First-principles data

PBEsol on r2SCAN geometries run on Ge_Ru substitutional defect in amorphous Ru70Ta30, averaged over sites (remark: the same calculation in r2SCAN missed its lab check; a learned potential made the glass; sites were chosen for an easy hop of the host's atom) finished: activation energy offset from ruthenium self-diffusion by vacancy hopping (migration energy difference minus vacancy binding energy) = -0.54 eV